Computed values

Q: What does derived from Berry phases for the Born charges (r2SCAN+U) give for FeTiO3 (P-1)?
A: The largest principal Born charge of Ti is 5.84 e.

Task: estimate the derived from Berry phases for the Born charges (r2SCAN+U) result for Li4Mn2Ti3V3O16 (P1).
Answer: largest principal Born charge of Ti 7.56 e

Task: estimate the derived from Berry phases for the Born charges (r2SCAN+U) result for ferrous dititanate (Cmcm).
Answer: largest principal Born charge of Ti 6.07 e